Calculated properties

Q: What does PW91 give for the (010) surface of SnGeSi4 [Imm2] (4.0 Å film, hydrogen-capped)?
A: The CBM depth below vacuum is 3.26 eV.

Q: What does DFT (LDA) give for a two-dimensional crystal of Ge2SeTe?
A: The ionisation energy is 4.31 eV.

Q: What does DFT-PBEsol give for F8MgZn3 [Immm, No. 71] (remark: doubtful)?
A: The hole effective mass m_h* harmonically averaged over directions is 1.944 m₀.

Q: What does DFT-PBE give for a neutral Ba vacancy in Ba2LaTaO6 [R-3] (30-atom cell)?
A: The calculated maximum bandgap in the neighbourhood of the Fermi energy is 3.800 eV and the calculated HOMO-LUMO gap is 0.000 eV.

Task: estimate the DFT-r2SCAN result for V_Sc× (site 2 of 3) in AlN8Sc7 [Cmmm, No. 65] (32-atom simulation cell) (remark: doubtful: the moment doesn't fit the electron count, so bands are partly filled on this k-mesh).
Answer: calculated maximum bandgap in the neighbourhood of the Fermi energy 0.712 eV and calculated HOMO-LUMO gap 0.000 eV

Q: What does AM05 give for a film with its surfaces parallel to the (100) planes of HfO2 (≈10 Å thick, O → Se substitution at the outermost O sites)?
A: The calculated smallest valence-to-conduction band gap at the same k-point is 0.378 eV.

Task: estimate the PBE+D2 result for In3N4Sc [P-43m, No. 215] (remark: doubtful: it includes the strain energy of another functional's geometry).
Answer: ΔH_mix relative to ScN (F-43m) and InN (F-43m) 19.25 meV/atom

Q: What does PET-OMAD-S (machine-learned potential) give for InN4ScY2 (11-20) [R-3m, No. 166] (8.5 Å thick layer)?
A: The surface formation energy is 2.21 J m-2.

Q: What does revPBE give for AuGe2Zn (100) [Pmn21, No. 31] (6.0 Å thick layer) (remark: doubtful: it includes the strain energy of another functional's geometry)?
A: The surface formation energy is 0.17 J m-2.

Q: What does PET-MAD-S 1.6 (machine-learned potential) give for Si3Sn [Fmm2, No. 42]?
A: The formation energy from the elements is 0.22 eV atom⁻¹.

Q: What does DFT-PBEsol give for B_Ge (next to 4 Ge) in Ge2Sn [P-3m1, No. 164] (1 out of 16)?
A: The electronic DOS in a window of about ±0.4 eV centered on the Fermi energy is 0.142 states/eV per atom.

Q: What does DFT-PBEsol give for Bi_Os in O2Os [P42/mnm, No. 136] (1 out of 8)?
A: The unit cell dimension a is 4.548 Å, the unit cell dimension c is 3.243 Å, the avg. dopant–NN distance (6 neighbors) is 2.217 Å and the relative change in mean atomic volume is 5.069 %.